| Compound | System | Method | Remark | Result |
|---|---|---|---|---|
| isolated slab with 8 metal-atom layers built from bulk ferroelectric Pca21 HfO2 in the (011) orientation | c-axis polarization, per 37 Å² cell: 1 extra Cl⁻ on the positive side, 1 extra H⁺ on the negative side | PBEsol on r2SCAN+rVV10 geometries | not checked against measurements; sensitive to the arrangement of H | E_vac at the face with positive polarisation charge referenced to E_vac at the face with negative polarisation charge 2.54 eV |
| isolated slab with 8 metal-atom layers built from bulk ferroelectric Pca21 ZrO2 in the (101) orientation | polar axis along c, 1 O replaced by NH on each surface per 37 Å² cell | HSE06 on r2SCAN+rVV10 geometries | not checked against measurements; it may have no barrier to the lower form; sensitive to the arrangement of H; only metastable | E_vac at the face with positive polarisation charge referenced to E_vac at the face with negative polarisation charge -2.43 eV; Δ(E_vac − E_VBM) relative to the bare film (bulk VBM, mean of the two faces) -0.22 eV |